DFT results

According to r²SCAN+SOC, Hf2NbTiSi4 (Pm) (remark: doubtful: it includes the strain energy of another functional's geometry) has a ΔE_f of -0.77 eV atom⁻¹.
At the PBEsol level, Na2LiSc3S6 (P2/m) (remark: doubtful: it includes the strain energy of another functional's geometry) shows a ΔE_f of -1.63 eV atom⁻¹.